Computed values

formula; symmetry; system; functional; remark; work function [eV]
rhombohedral TiSe₂ (titanium diselenide); R-3m; nanosheet, 2 layers; optB88-vdW; doubtful; 5.63
CoGaPtTi; -; (100)-oriented film, about 10 Å thick, with Al for the outermost Ga; HSE06; -; 4.33
europium orthochromite (CrEuO₃); -; (100) surface, 8.1 Å film; PBEsol; not the ground state; 4.27
Ga₄S₂SeTe; -; neutral Ga-site vacancy (next to 1 Ga, 2 S and 1 Se) in a sheet, 32-atom cell; r2SCAN; doubtful; 6.22
Au₂Ga₂ScY; -; (11-20)-oriented film, about 9 Å thick, with Ag for the outermost Au; HISS+SOC; -; 4.18
F₂TlV; -; (11-20)-oriented film, about 10 Å thick (on the ordered crystal's own axes); r2SCAN; -; 2.94
(110)-oriented tetragonal Cr₈Ru surface; I4/mmm; 12.1 Å film; PBEsol; -; 5.02
Ba4Rh2AuZn; P-6m2; (11-20) surface, 6.8 Å film; r2SCAN+rVV10; -; 2.61
Mg4Cu5Zn; P4/mmm; (110) surface, 4.4 Å film; HSEsol; -; 3.58
(010)-oriented monoclinic Fe₃Si₄ surface; C2/m; 9.0 Å film; r2SCAN; -; 4.62
(101)-oriented tetragonal MoW₆ surface; I4/mmm; 9.4 Å film; PBEsol; -; 4.14
Al₄AuBa₂Pt; -; (010)-oriented film, about 8 Å thick (on the ordered crystal's own axes), with In for the outermost Al; r2SCAN; -; 3.65